CH3C adsorbed on the Rh(111) surface with 6.0 preadsorbed CH3C per nm², 1.01 nm² cell by rev-vdW-DF2 -> nearest surface Rh distance from adsorbate C 1.96 Å, adsorbate C–C bond length 1.49 Å, C-H bond length of the adsorbed species 1.10 Å